DFT results

A platinum atom occupying an iridium lattice site in cubic GaIr2Ni in Fm-3m (1 out of 16) was studied in r2SCAN+rVV10, where its D(E) averaged from about 0.4 eV below to about 0.4 eV above EF equals 0.664 states/eV per atom, its near-EF spin polarization equals -55.48 %, its total spin moment ms of the cell equals 14.69 Bohr magnetons and its highest spin magnetic moment among all atomic sites equals 1.058 Bohr magnetons.

An iridium atom occupying a ruthenium lattice site in tetragonal Pd3RuSc4 in P4/mmm (1 out of 4) was studied in vdW-DF2, where its D(E) averaged from about 0.4 eV below to about 0.4 eV above EF equals 0.616 states/eV per atom.

Neutral antisite niobium on the tungsten sublattice in trigonal N3NbTiW in P3m1 (24 atoms/cell) was studied in LAK, where its D(E) averaged from about 0.4 eV below to about 0.4 eV above EF equals 0.297 states/eV per atom.

Within r2SCAN+SOC, a lutetium atom occupying a scandium lattice site in cubic AgScZn2 in Fm-3m (1 out of 8) is found to have a D(E) averaged from about 0.4 eV below to about 0.4 eV above EF of 0.352 states/eV per atom.

The neutral aluminum vacancy (next to 8 Al, 3 Ti and 1 W) in monoclinic Al9NbTiW in Cm (36 atoms/cell) was studied in HSE03+SOC, where its D(E) averaged from about 0.4 eV below to about 0.4 eV above EF equals 0.251 states/eV per atom.

PtPd9Au2 in P4/mmm was studied in r²SCAN, where its D(E) averaged from about 0.4 eV below to about 0.4 eV above EF equals 1.439 states/eV per atom.

Within rVV10, Cl substituting for Te (site 2 of 2) in Ta2MoSe4Te2 in P3m1 (1 in 8) (remark: doubtful: the cells may differ in a second way, such as a distortion that only some of them made, so their differences needn't come from the stated change) is found to have a D(E) averaged from about 0.4 eV below to about 0.4 eV above EF of 0.579 states/eV per atom.

Within r²SCAN, a tin atom occupying a gallium lattice site in orthorhombic Ga2LaZn5 in Immm (1 out of 8) is found to have a D(E) averaged from about 0.4 eV below to about 0.4 eV above EF of 0.251 states/eV per atom.

Within HSE06, neutral antisite ruthenium on the aluminum sublattice in orthorhombic AlGaPdRu in Pmmm (32 atoms/cell) is found to have a D(E) averaged from about 0.4 eV below to about 0.4 eV above EF of 0.275 states/eV per atom.

The neutral scandium vacancy (next to 12 Al, 1 Hf and 3 Sc) in trigonal Al8HfSc3 in P3m1 (36 atoms/cell) was studied in r²SCAN, where its D(E) averaged from about 0.4 eV below to about 0.4 eV above EF equals 0.503 states/eV per atom.

Si substituting for Ga (site 1 of 3) in Mg2CuGa8 in Cmmm (1 in 24) was studied in PBEsol, where its D(E) averaged from about 0.4 eV below to about 0.4 eV above EF equals 0.370 states/eV per atom.

Within TM, monoclinic Ga9Ir2Y3 in C2/m is found to have a D(E) averaged from about 0.4 eV below to about 0.4 eV above EF of 0.263 states/eV per atom.

Within r²SCAN, neutral antisite aluminum on the copper sublattice in orthorhombic Al8CuPtRh2 in C222 (48 atoms/cell) is found to have a D(E) averaged from about 0.4 eV below to about 0.4 eV above EF of 0.385 states/eV per atom.

tetragonal Nb5Te4 in I4/m was studied in HSE06, where its D(E) averaged from about 0.4 eV below to about 0.4 eV above EF equals 0.438 states/eV per atom.

Within r2SCAN+rVV10, Ni substituting for Zn in Zn2AlTe4 in P-42m (1 in 8) is found to have a D(E) averaged from about 0.4 eV below to about 0.4 eV above EF of 0.483 states/eV per atom.

Within TM, a lead atom occupying a silicon lattice site in tetragonal Ir3Si in I4/mcm (1 out of 8) is found to have a D(E) averaged from about 0.4 eV below to about 0.4 eV above EF of 0.601 states/eV per atom.

rhombohedral Al2Co3Mo3 in R32 was studied in BEEF-vdW, where its D(E) averaged from about 0.4 eV below to about 0.4 eV above EF equals 0.915 states/eV per atom.

A lutetium atom occupying a zirconium lattice site in cubic zirconium trialuminide (1 out of 8) was studied in PBEsol, where its D(E) averaged from about 0.4 eV below to about 0.4 eV above EF equals 0.412 states/eV per atom.

Neutral interstitial hydrogen in orthorhombic In3Mg2Rh in Pmma (24 atoms/cell) was studied in vdW-DF3-opt2, where its D(E) averaged from about 0.4 eV below to about 0.4 eV above EF equals 0.318 states/eV per atom.

Within LDA, a neutral Se vacancy (site 2 of 3) in WSe6ICl6 in P-1 (28-atom cell) is found to have a D(E) averaged from about 0.4 eV below to about 0.4 eV above EF of 0.580 states/eV per atom.

A neutral Y vacancy (site 1 of 5) in La3Y12Sc in P4/mmm (32-atom cell) was studied in PBEsol, where its D(E) averaged from about 0.4 eV below to about 0.4 eV above EF equals 1.613 states/eV per atom.

Within r²SCAN, Fe substituting for Co (6-fold site) in Zr4Co7Ge6 in Im-3m (1 in 14) is found to have a D(E) averaged from about 0.4 eV below to about 0.4 eV above EF of 0.472 states/eV per atom.

Within optB86b-vdW, the neutral titanium vacancy (13-fold site) in hexagonal Al2PTi6 in P-62m (54 atoms/cell) is found to have a D(E) averaged from about 0.4 eV below to about 0.4 eV above EF of 1.028 states/eV per atom.

Within PBEsol, a germanium atom occupying an antimony lattice site (site 2 of 2) in triclinic As2BiSb3Y6 in P-1 (1 out of 12) is found to have a D(E) averaged from about 0.4 eV below to about 0.4 eV above EF of 0.201 states/eV per atom.

Within r²SCAN, a scandium atom occupying a cadmium lattice site in B1 cadmium monoxide (1 out of 16) is found to have a D(E) averaged from about 0.4 eV below to about 0.4 eV above EF of 0.040 states/eV per atom.

monoclinic Ca2GaPt2Sn3 in Cm was studied in r²SCAN, where its D(E) averaged from about 0.4 eV below to about 0.4 eV above EF equals 0.316 states/eV per atom.

Within r²SCAN, trigonal S3Sr2Y in P-3m1 is found to have a D(E) averaged from about 0.4 eV below to about 0.4 eV above EF of 0.254 states/eV per atom.

orthorhombic AlBaOSr2 in Pmmm was studied in HSE06, where its D(E) averaged from about 0.4 eV below to about 0.4 eV above EF equals 0.596 states/eV per atom.

Within r²SCAN, Nb7Mn6 in R-3m is found to have a D(E) averaged from about 0.4 eV below to about 0.4 eV above EF of 0.822 states/eV per atom, a near-EF spin polarization of 3.99 % and a highest spin magnetic moment among all atomic sites of 2.514 Bohr magnetons.

monoclinic BaCa3O12Ru4 in Pm was studied in PBEsol, where its D(E) averaged from about 0.4 eV below to about 0.4 eV above EF equals 0.599 states/eV per atom, its near-EF spin polarization equals -11.82 % and its ΔH_mix relative to CaRuO3 (Pnma) and BaRuO3 (Pnma) equals 27.52 meV atom⁻¹.

Within HSE06, orthorhombic Nb2NiSi2 in Immm is found to have a D(E) averaged from about 0.4 eV below to about 0.4 eV above EF of 0.230 states/eV per atom, a G_VRH of 139.0 GPa, a Hill Young's modulus EH of 344.4 GPa and a νH of 0.239.

IrNiCuAl2Ga in I4mm was studied in r²SCAN, where its D(E) averaged from about 0.4 eV below to about 0.4 eV above EF equals 0.268 states/eV per atom and its ΔH_mix relative to IrNiCuAl3 (P4mm) and IrNiCuGa3 (P4mm) equals 22.66 meV atom⁻¹.